1. HgSiSe3 (space group C2221): r2SCAN+rVV10 mean atomic volume 26.9 Å3/atom
2. Al2Zn2La (space group I4/mmm): PBEsol with the coupling to phonons Sommerfeld coefficient 4.89 mJ/(mol K²)
3. NbO3CN (space group Pc): r2SCAN electronic part of the relative permittivity (εel) 3.87, frequency of the lowest-lying optical mode 38 cm^-1, highest optical phonon frequency for q → 0 including the nonanalytic term 2388 cm^-1, total bandwidth of hyperbolic dispersion 708 cm^-1
4. ZrMg2 (space group P4/nmm): r2SCAN D_calc 3.44 g/cc, cohesive energy 3.05 eV per atom, total DOS at the Fermi energy 0.529 per eV per atom
5. SnTl2O3 (space group Pnma): HSE06 theoretical band gap 1.77 eV
6. GaSbO4 (gallium antimonate) (space group P2/c): HSE06 formation energy per atom -1.62 eV per atom
7. PtHf2Se4S2 (space group C2/m): r2SCAN+D4 D_calc 7.18 g/cc, decomposition energy (negative if stable) 106 meV atom⁻¹
8. ordered InTeBr0.5Cl0.5 (space group Pm): optB86b-vdW formation energy per atom -0.60 eV per atom
9. Ga2LiSbO6 (space group Pmn21): r2SCAN formation energy per atom -1.95 eV per atom
10. Na2MgSnS4 (space group I-42m): r2SCAN max. k_t² 3.3 %, piezoelectric charge coefficient d33 along the direction of its maximum 19.7 pC/N, e33,max 0.32 C/m², largest g33 over all crystal orientations 310.0 mV m/N, hydrostatic piezoelectric charge coefficient 0.0 pC/N, maximum shear-mode piezoelectric charge coefficient 47.9 pC/N
11. elpasolite LuNaCs2Cl6: r2SCAN D_calc 3.71 g/cc, cohesive energy 3.91 eV per atom
12. TiNiTlTe3 (space group P21/m): r2SCAN+rVV10 D_calc 7.35 g/cc, decomposition energy (negative if stable) 17 meV atom⁻¹, cohesive energy 3.82 eV per atom, total DOS at the Fermi energy 0.51 per eV per atom
13. SnAsBr (space group P-3m1): HSE06 theoretical min. direct gap 1.49 eV
14. Ag2Ra (space group P6/mmm): r2SCAN formation energy per atom -0.23 eV per atom
15. MoTaSe4 (space group Pm): r2SCAN+rVV10 formation energy per atom -0.83 eV per atom
16. YBiO2Se (space group I4mm): r2SCAN, of the electrons alone, at long wavelengths n 2.759, birefringence Δn 0.178
17. CuZr4Si (space group I422): r2SCAN mean atomic volume 19.3 Å3/atom
18. WTiLi2O6 (space group Pc): r2SCAN static dielectric constant ε0 34.2
19. Pt4SbTe3 (space group Pm): r2SCAN+rVV10, from the Fermi surface mean plasma frequency 5.39 eV
20. NbTiLuO6 (space group Imm2): HSE06 theoretical band gap 2.87 eV
21. NaLi3Zn2Cl8 (space group P1): r2SCAN, of the electrons alone, at long wavelengths birefringence Δn 0.014, n 1.587
22. TiB12 (space group Fm-3m): r2SCAN majority-minus-minority spin polarisation of the current 0.0 %, smallest principal plasma frequency 5.70 eV, largest principal plasma frequency 5.70 eV, product of bulk resistivity and electron mean free path 13.0 10⁻¹⁶ Ω m², best-axis ρλ product 13.0 10⁻¹⁶ Ω m², resistivity–mean free path product along the least favorable axis 13.0 10⁻¹⁶ Ω m²
23. ULi3O4 (space group I4/mmm): r2SCAN+U net spin moment 0.00 μB per atom
24. IrRbTe2 (space group R-3m): r2SCAN+rVV10 mean atomic volume 28.9 Å3/atom
25. RbGeSiH (space group Pmn21): r2SCAN theoretical Kane energy parameter of the lowest vertical band-to-band transition 0.00 eV, theoretical blueshift of the optical absorption onset from the electronic band gap 0.57 eV
26. zircon-type bismuth orthovanadate, gap: own, wavelength: 589, thickness: 500: r2SCAN with independent particles and r2SCAN's gap, at long wavelengths n(0) (IPA) 2.41, zero-frequency birefringence at the independent-particle level 0.282; vs measured: BiVO4 (phase not stated): refractive index = 2.45 (at 670 nm, mean index)
27. Al2InN3 (space group Cmc21): r2SCAN+rVV10 electron band mass 0.28 mₑ
28. Ta3MoC4 (space group P3m1): r2SCAN formation energy per atom -0.47 eV per atom
29. LiGaC2N4 (space group C2/m): r2SCAN+D4 theoretical band gap 2.91 eV
30. Sb3AsO6 (space group P-1): an optimally tuned hybrid (PBE-based, with a spin-orbit correction) offset of the lowest direct gap above the band gap, calculated with the optimally tuned hybrid 0.00 eV
31. AuRbH2 (space group P63/mmc): an optimally tuned hybrid (PBE-based) optimally tuned short-range exact-exchange fraction 50.9 %, spread of the WF selected for tuning 2.80 Å²
32. SrMgBiH (space group P3m1), temperature: 600, doping: 20: r2SCAN transport effective mass of electrons for n = 10²⁰ cm⁻³ at 600 K 0.31 mₑ, Fermi surface complexity factor at 600 K for an electron concentration of 10²⁰ cm⁻³ 7.1, best-axis power factor S²σ at optimal electron doping at 600 K for a relaxation time of 10 fs 70.6 μW/(cm K²), conductivity effective mass at a hole concentration of 10²⁰ cm⁻³ and 600 K 0.54 mₑ, Nv*K* for holes (p = 10²⁰ cm⁻³, T = 600 K) 2.3, p-type PF_max (best axis, 600 K, τ = 10 fs) 30.2 μW/(cm K²)